DFT results

[HSE06] wurtzite Zn0.67Mg0.33O with In on 8.33% of the cation sites and compensating vacancies on 4.17% of the cation sites, stress-free, one quasi-random Zn26Mg16In4O48 cell (remark: not checked against measurements): longitudinal bulk acoustic wave velocity along the c axis, open circuit = 5.83 km s⁻¹
[PBEsol] Y-substituted wurtzite GaN (4.17% cation-site substitution), σ = 0, single SQS configuration, Ga₄₆Y₂N₄₈ (remark: not checked against measurements): longitudinal bulk acoustic wave velocity along the c axis, open circuit = 7.66 km s⁻¹
[LDA] wurtzite ZnO co-doped with Na (16.7% of cation sites) and Al (16.7% of cation sites), σ = 0, single SQS configuration, Zn₃₂Na₈Al₈O₄₈ (remark: not checked against measurements): longitudinal bulk acoustic wave velocity along the c axis, open circuit = 6.26 km s⁻¹
[r2SCAN+rVV10] wurtzite Al0.67Sc0.33N with P on 2.08% of the anion sites, stress-free, one quasi-random Al32Sc16PN47 cell: longitudinal bulk acoustic wave velocity along the c axis, open circuit = 8.85 km s⁻¹
[LDA] Be-substituted wurtzite ZnO (25% cation-site substitution), (0001) film, biaxial strain ε = -1%, one quasi-random cation arrangement in a Zn₃₆Be₁₂O₄₈ cell (remark: not checked against measurements): longitudinal bulk acoustic wave velocity along the c axis, open circuit = 7.24 km s⁻¹
[PBEsol] La-substituted wurtzite AlN (25% cation-site substitution), σ = 0, single SQS configuration, Al₃₆La₁₂N₄₈: longitudinal bulk acoustic wave velocity along the c axis, open circuit = 7.65 km s⁻¹
[HSE06] wurtzite AlN with Zn on 16.7% of the cation sites and V on 8.33% of the cation sites, stress-free, one quasi-random Al36Zn8V4N48 cell: longitudinal bulk acoustic wave velocity along the c axis, open circuit = 9.62 km s⁻¹
[r2SCAN+rVV10] Gd-substituted wurtzite AlN (8.33% cation-site substitution), σ = 0, single SQS configuration, Al₄₄Gd₄N₄₈: longitudinal bulk acoustic wave velocity along the c axis, open circuit = 9.61 km s⁻¹
[r2SCAN] wurtzite GaN with Be on 16.7% of the cation sites and Sn on 16.7% of the cation sites, stress-free, one quasi-random Ga32Be8Sn8N48 cell (remark: not checked against measurements): longitudinal bulk acoustic wave velocity along the c axis, open circuit = 7.75 km s⁻¹
[HSE06] wurtzite AlN co-doped with Mg (25% of cation sites) and Hf (25% of cation sites), σ = 0, single SQS configuration, Al₂₄Mg₁₂Hf₁₂N₄₈: longitudinal bulk acoustic wave velocity along the c axis, open circuit = 6.61 km s⁻¹
[r2SCAN] wurtzite Al0.67Sc0.33N with Zn on 4.17% of the cation sites and Ti on 4.17% of the cation sites, stress-free, one quasi-random Al28Sc16Ti2Zn2N48 cell: longitudinal bulk acoustic wave velocity along the c axis, open circuit = 8.46 km s⁻¹
[r2SCAN] wurtzite AlN with Hf on 4.17% of the cation sites and C on 4.17% of the anion sites, stress-free, one quasi-random Al46Hf2C2N46 cell: longitudinal bulk acoustic wave velocity along the c axis, open circuit = 10.28 km s⁻¹
[r2SCAN] wurtzite AlN co-doped with Zn (25% of cation sites) and Ti (25% of cation sites), σ = 0, single SQS configuration, Al₂₄Zn₁₂Ti₁₂N₄₈: longitudinal bulk acoustic wave velocity along the c axis, open circuit = 8.35 km s⁻¹
[HSE06] wurtzite-type Al₀.₆₇Sc₀.₃₃N doped with beryllium on 4.17% of the cation sites and oxygen on 4.17% of the anion sites, σ = 0, single SQS configuration, Al₃₀Sc₁₆Be₂N₄₆O₂: longitudinal bulk acoustic wave velocity along the c axis, open circuit = 8.83 km s⁻¹
[PBEsol] wurtzite AlN co-doped with Ga (16.7% of cation sites) and Lu (16.7% of cation sites), σ = 0, single SQS configuration, Al₃₂Ga₈Lu₈N₄₈: longitudinal bulk acoustic wave velocity along the c axis, open circuit = 7.58 km s⁻¹
[PBEsol] wurtzite AlN with Ca on 16.7% of the cation sites and Zr on 16.7% of the cation sites, (0001) film at +1% biaxial strain, one quasi-random Al32Ca8Zr8N48 cell (remark: not checked against measurements): longitudinal bulk acoustic wave velocity along the c axis, open circuit = 7.76 km s⁻¹
[PBEsol] wurtzite AlN with B on 8.33% of the cation sites and Gd on 8.33% of the cation sites, stress-free, one quasi-random Al40B4Gd4N48 cell: longitudinal bulk acoustic wave velocity along the c axis, open circuit = 9.23 km s⁻¹
[LDA] wurtzite AlN with Mg on 25% of the cation sites and V on 12.5% of the cation sites, stress-free, one quasi-random Al30Mg12V6N48 cell (remark: the gap is narrow, which makes responses unsure): longitudinal bulk acoustic wave velocity along the c axis, open circuit = 8.91 km s⁻¹
[r2SCAN] wurtzite AlN co-doped with Ga (4.17% of cation sites) and Y (4.17% of cation sites), σ = 0, single SQS configuration, Al₄₄Ga₂Y₂N₄₈: longitudinal bulk acoustic wave velocity along the c axis, open circuit = 10.45 km s⁻¹
[HSE06] B-substituted wurtzite GaN (4.17% cation-site substitution), σ = 0, single SQS configuration, Ga₄₆B₂N₄₈ (remark: not checked against measurements): longitudinal bulk acoustic wave velocity along the c axis, open circuit = 8.29 km s⁻¹
[LDA] wurtzite ZnO with Si on 2.08% of the cation sites and compensating vacancies on 2.08% of the cation sites, stress-free, one quasi-random Zn46SiO48 cell (remark: not checked against measurements): longitudinal bulk acoustic wave velocity along the c axis, open circuit = 6.43 km s⁻¹
[LDA] wurtzite AlN co-doped with Ca (16.7% of cation sites) and Hf (16.7% of cation sites), (0001) film, biaxial strain ε = +2%, one quasi-random cation arrangement in an Al₃₂Ca₈Hf₈N₄₈ cell (remark: not checked against measurements): longitudinal bulk acoustic wave velocity along the c axis, open circuit = 6.92 km s⁻¹
[r2SCAN+rVV10] B-substituted wurtzite Al₀.₆₇Sc₀.₃₃N (16.7% cation-site substitution), (0001) film, biaxial strain ε = -2%, one quasi-random cation arrangement in an Al₂₄Sc₁₆B₈N₄₈ cell (remark: not checked against measurements): longitudinal bulk acoustic wave velocity along the c axis, open circuit = 8.86 km s⁻¹
[LDA] In-substituted wurtzite Ga₀.₇₅Sc₀.₂₅N (12.5% cation-site substitution), σ = 0, single SQS configuration, Ga₃₀Sc₁₂In₆N₄₈ (remark: not checked against measurements): longitudinal bulk acoustic wave velocity along the c axis, open circuit = 6.95 km s⁻¹
[LDA] In-substituted wurtzite GaN (8.33% cation-site substitution), (0001) film, biaxial strain ε = +3%, one quasi-random cation arrangement in a Ga₄₄In₄N₄₈ cell (remark: not checked against measurements): longitudinal bulk acoustic wave velocity along the c axis, open circuit = 7.47 km s⁻¹
[PBEsol] Ti-doped wurtzite ZnO with Ti on 2.08% of cation sites and charge-compensating vacancies on 2.08% of cation sites, σ = 0, single SQS configuration, Zn₄₆TiO₄₈ (remark: not checked against measurements): longitudinal bulk acoustic wave velocity along the c axis, open circuit = 6.19 km s⁻¹
[r2SCAN] B-substituted wurtzite Al₀.₆₇Sc₀.₃₃N (8.33% cation-site substitution), (0001) film, biaxial strain ε = 0%, one quasi-random cation arrangement in an Al₂₈Sc₁₆B₄N₄₈ cell (remark: not checked against measurements): longitudinal bulk acoustic wave velocity along the c axis, open circuit = 8.19 km s⁻¹
[PBEsol] wurtzite GaN with Zn on 8.33% of the cation sites and Sn on 8.33% of the cation sites, stress-free, one quasi-random Ga40Zn4Sn4N48 cell (remark: not checked against measurements): longitudinal bulk acoustic wave velocity along the c axis, open circuit = 7.55 km s⁻¹
[LDA] wurtzite ZnO with Mg on 50% of the cation sites, (0001) film at +3% biaxial strain, one quasi-random Zn24Mg24O48 cell (remark: not checked against measurements): longitudinal bulk acoustic wave velocity along the c axis, open circuit = 6.12 km s⁻¹
[LDA] wurtzite-type Al₀.₇₅Sc₀.₂₅N doped with zinc on 4.17% of the cation sites and oxygen on 4.17% of the anion sites, σ = 0, single SQS configuration, Al₃₄Sc₁₂Zn₂N₄₆O₂: longitudinal bulk acoustic wave velocity along the c axis, open circuit = 8.95 km s⁻¹
[r2SCAN+rVV10] wurtzite ZnO with Al on 8.33% of the cation sites and compensating vacancies on 4.17% of the cation sites, stress-free, one quasi-random Zn42Al4O48 cell (remark: not checked against measurements): longitudinal bulk acoustic wave velocity along the c axis, open circuit = 6.37 km s⁻¹
[PBEsol] wurtzite ZnO co-doped with Li (4.17% of cation sites) and Al (4.17% of cation sites), σ = 0, single SQS configuration, Zn₄₄Li₂Al₂O₄₈ (remark: not checked against measurements): longitudinal bulk acoustic wave velocity along the c axis, open circuit = 6.37 km s⁻¹